## (001) BiBaBO<sub>4</sub> surface in C2/m, 12.8 Å film
HSE06 results
avg. NN distance r<sub>NN</sub>: 1.748 Å
slab thickness between the outermost nuclei: 10.79 Å
shortest nearest-neighbor distance: 1.364 Å

## (110) MnNb<sub>5</sub> surface in P4/mmm, 9.0 Å film
r2SCAN results
avg. NN distance r<sub>NN</sub>: 2.635 Å
slab thickness between the outermost nuclei: 6.851 Å
shortest nearest-neighbor distance: 2.434 Å

## In<sub>4</sub>AuNi<sub>2</sub>, thin film exposing the (10-11) face, about 7 Å thick (on the ordered crystal's own axes), with Bi for the outermost In
PBEsol results
avg. NN distance r<sub>NN</sub>: 2.604 Å
distance between the outermost atomic planes: 6.315 Å
distance from a substituent to the closest unsubstituted atom of the slab: 2.595 Å

## (100) alpha-WB surface, 7.8 Å film
r2SCAN results
avg. NN distance r<sub>NN</sub>: 2.061 Å
slab thickness between the outermost nuclei: 6.308 Å
shortest nearest-neighbor distance: 1.816 Å

## (010) SnCd<sub>2</sub>Cs<sub>2</sub>Te<sub>4</sub> surface in C2/m, 9.3 Å film
HSE06 results
avg. NN distance r<sub>NN</sub>: 3.011 Å
slab thickness between the outermost nuclei: 7.428 Å
shortest nearest-neighbor distance: 2.679 Å

## (010) SnGa<sub>3</sub>Pd surface in P2<sub>1</sub>/m, 3.9 Å film
r2SCAN results
avg. NN distance r<sub>NN</sub>: 2.522 Å
slab thickness between the outermost nuclei: 2.873 Å
shortest nearest-neighbor distance: 2.452 Å

## (11-20) CdPb<sub>2</sub>SeTe<sub>2</sub> surface in P3m1, 6.6 Å film
HSE06 results
avg. NN distance r<sub>NN</sub>: 2.807 Å
slab thickness between the outermost nuclei: 4.927 Å
shortest nearest-neighbor distance: 2.540 Å

## Cs2MnF2Cl4 in I4/mmm, (100) surface, 13.8 Å film
HSE06 results
avg. NN distance r<sub>NN</sub>: 2.351 Å
slab thickness between the outermost nuclei: 13.42 Å
shortest nearest-neighbor distance: 1.794 Å

## (001) ordered Ga<sub>0.5</sub>Al<sub>0.5</sub>Cl<sub>2</sub> surface in P2<sub>1</sub>/c, 4.7 Å film
PBEsol results
avg. NN distance r<sub>NN</sub>: 2.262 Å
slab thickness between the outermost nuclei: 3.481 Å
shortest nearest-neighbor distance: 2.151 Å

## (101) InPd<sub>4</sub>Y<sub>5</sub> surface in P4/mmm, 10.3 Å film
PBEsol results
avg. NN distance r<sub>NN</sub>: 2.896 Å
slab thickness between the outermost nuclei: 9.501 Å
shortest nearest-neighbor distance: 2.794 Å

## (11-20) TiWSi<sub>2</sub>C<sub>4</sub> surface in P3m1, 7.9 Å film
r2SCAN results
avg. NN distance r<sub>NN</sub>: 1.889 Å
slab thickness between the outermost nuclei: 6.670 Å
shortest nearest-neighbor distance: 1.767 Å

## (001) HgCs<sub>2</sub>Br surface in Cmcm, 10.3 Å film
r2SCAN results
avg. NN distance r<sub>NN</sub>: 3.422 Å
slab thickness between the outermost nuclei: 8.256 Å
shortest nearest-neighbor distance: 2.978 Å

## PtSnS<sub>3</sub>Se in Cm, freestanding sheet, 2 layers
r2SCAN+D3(BJ) results
avg. NN distance r<sub>NN</sub>: 2.457 Å
distance between the outermost atomic planes: 8.925 Å
average interlayer distance d: 5.789 Å

## PbF<sub>3</sub>, thin film exposing the (001) face, about 9 Å thick, with Cl for the outermost F
PBEsol results
avg. NN distance r<sub>NN</sub>: 2.172 Å
distance between the outermost atomic planes: 9.417 Å
distance from a substituent to the closest unsubstituted atom of the slab: 2.401 Å

## (100) Ni<sub>2</sub>NdP<sub>2</sub> surface in I4/mmm, 3.9 Å film
PBEsol results
avg. NN distance r<sub>NN</sub>: 2.304 Å
slab thickness between the outermost nuclei: 2.018 Å
shortest nearest-neighbor distance: 2.186 Å

## SrCaSn in F-43m, (110) surface, 16.3 Å film
HSE06 results
avg. NN distance r<sub>NN</sub>: 3.307 Å
slab thickness between the outermost nuclei: 14.01 Å
shortest nearest-neighbor distance: 3.218 Å

## (101) MoTa<sub>6</sub> surface in I4/mmm, 9.6 Å film
r2SCAN results
avg. NN distance r<sub>NN</sub>: 2.736 Å
slab thickness between the outermost nuclei: 8.721 Å
shortest nearest-neighbor distance: 2.588 Å

## (11-20) MnTlSbI<sub>6</sub> surface in P312, 3.8 Å film
HSE06 results
avg. NN distance r<sub>NN</sub>: 2.802 Å
slab thickness between the outermost nuclei: 3.550 Å
shortest nearest-neighbor distance: 2.692 Å

## HfS<sub>2</sub>Br<sub>2</sub> in C2/m, freestanding sheet, 2 layers
HSE06+D3 results
avg. NN distance r<sub>NN</sub>: 2.406 Å
distance between the outermost atomic planes: 10.65 Å
average interlayer distance d: 6.711 Å

## Ca2SnTe3 in Immm, (100) surface, 8.9 Å film
HSE06 results
avg. NN distance r<sub>NN</sub>: 3.010 Å
slab thickness between the outermost nuclei: 7.116 Å
shortest nearest-neighbor distance: 2.967 Å

## (100) In<sub>5</sub>PAs<sub>2</sub>Sb<sub>2</sub> surface in Imm2, 4.4 Å film
r2SCAN results
avg. NN distance r<sub>NN</sub>: 2.599 Å
slab thickness between the outermost nuclei: 3.512 Å
shortest nearest-neighbor distance: 2.492 Å

## (100) ordered PbSe<sub>0.8</sub>Te<sub>0.2</sub> surface in Immm, 8.7 Å film
r2SCAN results
avg. NN distance r<sub>NN</sub>: 2.873 Å
slab thickness between the outermost nuclei: 6.979 Å
shortest nearest-neighbor distance: 2.842 Å

## (11-20) La<sub>2</sub>Ca<sub>3</sub> surface in R-3m, 3.7 Å film
r2SCAN results
avg. NN distance r<sub>NN</sub>: 3.524 Å
slab thickness between the outermost nuclei: 2.191 Å
shortest nearest-neighbor distance: 3.187 Å

## Ni2B in Pnma, (001) surface, 9.3 Å film
r2SCAN results
avg. NN distance r<sub>NN</sub>: 2.025 Å
slab thickness between the outermost nuclei: 8.091 Å
shortest nearest-neighbor distance: 1.988 Å